At the HSE level, an O vacancy with added H and OH near the interface of amorphous SiO2 on amorphous InGaZnO4 (model 2) (5.7 Å deep in a-SiO₂, measured from interface 1) (remark: one site in one model; a lower structure may be missing; not checked against measurements) shows an E_pass (H₂ and O₂ molecular references, < 0 if exothermic) at E_F = E_midgap of amorphous InGaZnO₄ of -3.57 eV and a passivation reaction energy (negative if exothermic) from H2O (Fermi level at mid-gap of amorphous InGaZnO4) of -0.96 eV.